Computed values

LDA gives Ba2AgSb (R3m) a harmonic mean of the directional hole effective masses of 0.671 m_e, a Hill-averaged shear modulus GH of 10.17 GPa, a polycrystalline Young's modulus (Hill) of 26.93 GPa, an elastic stiffness constant C11 of 39.18 GPa and an elastic stiffness constant C12 of 22.61 GPa.
SCAN gives AlScN2 (P-4m2) (-1% biaxial strain in the (001) plane) an average volume per atom of 12.3 Å³ per atom.
PBEsol predicts that CdCsAs (P4/nmm) has a frequency of the lowest Γ-point optical mode (negative values denote imaginary frequencies) of 35.10 1/cm.
r2SCAN predicts that Zn2ZrY (P4/mmm) has a calculated electronic band gap of 0.00 eV.
r2SCAN predicts that Zn2Cd2BeTe5 (Imm2) has a calculated direct band gap of 1.665 eV.
PBEsol0+SOC gives HfMgF6 (Fm-3m) a calculated direct band gap of 10.50 eV.
r2SCAN predicts that pyrochlore cadmium pyrotantalate has a heat of formation of -2.50 eV/atom.
DD-RSH-CAM predicts that GaSiCN (P3m1) has a calculated direct band gap of 4.433 eV.